MgPt6Zn [Fm-3m, No. 225] by LDA → isotropic aggregate VP 4.537 km s⁻¹, polycrystalline transverse sound velocity 2.278 km s⁻¹, θD from elastic constants 311.9 K
Cd2MgZn3Te6 [P1, No. 1] by PBEsol → isotropic aggregate VP 3.525 km s⁻¹, polycrystalline transverse sound velocity 1.795 km s⁻¹, θD from elastic constants 191.1 K
CaMnSiCO6 [R3, No. 146] by PBEsol → isotropic aggregate VP 6.224 km s⁻¹, polycrystalline transverse sound velocity 2.996 km s⁻¹, θD from elastic constants 439.9 K
L12 Cu3Pt by PET-OMAD-S (machine-learned potential) → isotropic aggregate VP 4.510 km s⁻¹, polycrystalline transverse sound velocity 2.144 km s⁻¹, θD from elastic constants 310.9 K
Be2Zn2Te3Se [C2, No. 5] by PBEsol → isotropic aggregate VP 4.351 km s⁻¹, polycrystalline transverse sound velocity 2.469 km s⁻¹, θD from elastic constants 285.9 K
TiNb [Fd-3m, No. 227] by PET-OMAD-S (machine-learned potential) → isotropic aggregate VP 4.429 km s⁻¹, polycrystalline transverse sound velocity 1.265 km s⁻¹, θD from elastic constants 167.2 K [experiment: Ti0.5Nb0.5 (alloy, Im-3m): Debye temperature 236 K (calorimetric, low-temperature specific heat)]
Nb6ReAl [Pm-3, No. 200] by PET-MAD-S 1.6 (machine-learned potential) → isotropic aggregate VP 4.656 km s⁻¹, polycrystalline transverse sound velocity 2.047 km s⁻¹, θD from elastic constants 265.4 K
LaAuSi [Pmmm, No. 47] by PBEsol → isotropic aggregate VP 4.179 km s⁻¹, polycrystalline transverse sound velocity 2.255 km s⁻¹, θD from elastic constants 265.5 K
Ag3In3Te5Se [Cm, No. 8] by r2SCAN → isotropic aggregate VP 3.382 km s⁻¹, polycrystalline transverse sound velocity 1.683 km s⁻¹, θD from elastic constants 188.7 K
HfRuCoZn [F-43m, No. 216] by MACE-MPA-0 (machine-learned potential) → isotropic aggregate VP 4.861 km s⁻¹, polycrystalline transverse sound velocity 2.456 km s⁻¹, θD from elastic constants 335.3 K
Pd6Te3Se [R3] by PBEsol → isotropic aggregate VP 3.963 km s⁻¹, polycrystalline transverse sound velocity 1.929 km s⁻¹, θD from elastic constants 237.0 K
ZrNb2CN2 [Imm2] by PBEsol → isotropic aggregate VP 8.151 km s⁻¹, polycrystalline transverse sound velocity 4.663 km s⁻¹, θD from elastic constants 690.3 K
GdIr [P63/mmc, No. 194] by PBEsol → isotropic aggregate VP 3.449 km s⁻¹, polycrystalline transverse sound velocity 1.582 km s⁻¹, θD from elastic constants 188.3 K
ScTaAl4 [F-43m, No. 216] by PET-MAD-S 1.6 (machine-learned potential) → isotropic aggregate VP 6.794 km s⁻¹, polycrystalline transverse sound velocity 4.171 km s⁻¹, θD from elastic constants 539.4 K
Sn2GeSi6C [Cm] by PET-MAD-S 1.6 (machine-learned potential) → isotropic aggregate VP 6.152 km s⁻¹, polycrystalline transverse sound velocity 3.556 km s⁻¹, θD from elastic constants 427.3 K
Mo3Co [Pm-3n, No. 223] by r2SCAN (remark: doubtful) → isotropic aggregate VP 6.372 km s⁻¹, polycrystalline transverse sound velocity 3.372 km s⁻¹, θD from elastic constants 460.3 K
Rh2AgSn [Fm-3m, No. 225] by PET-MAD-S 1.6 (machine-learned potential) → isotropic aggregate VP 4.130 km s⁻¹, polycrystalline transverse sound velocity 1.844 km s⁻¹, θD from elastic constants 245.6 K
TaCu3 [Pm-3m, No. 221] by SevenNet-l3i5 (machine-learned potential) → isotropic aggregate VP 4.331 km s⁻¹, polycrystalline transverse sound velocity 1.959 km s⁻¹, θD from elastic constants 275.2 K
TaWTi [Amm2, No. 38] by PBEsol → isotropic aggregate VP 4.645 km s⁻¹, polycrystalline transverse sound velocity 2.281 km s⁻¹, θD from elastic constants 300.1 K
LiAg3HfSe4 [P-43m] by SevenNet-l3i5+D3(BJ) (machine-learned potential) → isotropic aggregate VP 2.742 km s⁻¹, polycrystalline transverse sound velocity 1.292 km s⁻¹, θD from elastic constants 148.0 K
Ti2NbAl9 [Fmmm, No. 69] by PBEsol → isotropic aggregate VP 8.114 km s⁻¹, polycrystalline transverse sound velocity 5.104 km s⁻¹, θD from elastic constants 669.5 K
InAl3AsPSb2 [Cm] by PET-MAD-S 1.6 (machine-learned potential) → isotropic aggregate VP 4.821 km s⁻¹, polycrystalline transverse sound velocity 2.660 km s⁻¹, θD from elastic constants 295.3 K
ZrVN2 [Pmma, No. 51] by PBEsol → isotropic aggregate VP 8.262 km s⁻¹, polycrystalline transverse sound velocity 4.588 km s⁻¹, θD from elastic constants 700.5 K
Ga3AlBAs5 [Imm2, No. 44] by r2SCAN → isotropic aggregate VP 5.549 km s⁻¹, polycrystalline transverse sound velocity 3.275 km s⁻¹, θD from elastic constants 392.4 K
Ca3VO4 [P2/c] by PBEsol → isotropic aggregate VP 7.869 km s⁻¹, polycrystalline transverse sound velocity 4.646 km s⁻¹, θD from elastic constants 665.2 K
CuAu7Ag2 [C2, No. 5] by PBEsol → isotropic aggregate VP 3.462 km s⁻¹, polycrystalline transverse sound velocity 1.329 km s⁻¹, θD from elastic constants 176.5 K
Y3Hf2ZrP6 [C2/m] by PBEsol → isotropic aggregate VP 5.826 km s⁻¹, polycrystalline transverse sound velocity 3.375 km s⁻¹, θD from elastic constants 414.3 K
HfZr3Zn2In2 [I4mm, No. 107] by PBEsol → isotropic aggregate VP 4.499 km s⁻¹, polycrystalline transverse sound velocity 2.415 km s⁻¹, θD from elastic constants 299.0 K
GaAl2P2Sb [Imm2] by LDA → isotropic aggregate VP 5.905 km s⁻¹, polycrystalline transverse sound velocity 3.296 km s⁻¹, θD from elastic constants 387.1 K
Zr6AuAg [Pm-3, No. 200] by EAM (force field) → isotropic aggregate VP 3.895 km s⁻¹, polycrystalline transverse sound velocity 1.389 km s⁻¹, θD from elastic constants 166.3 K
WMoGeSi3 [Amm2, No. 38] by PBEsol → isotropic aggregate VP 7.227 km s⁻¹, polycrystalline transverse sound velocity 4.566 km s⁻¹, θD from elastic constants 625.1 K
RuZn6 [Fm-3m, No. 225] by PET-MAD-S 1.6 (machine-learned potential) → isotropic aggregate VP 5.046 km s⁻¹, polycrystalline transverse sound velocity 2.956 km s⁻¹, θD from elastic constants 396.7 K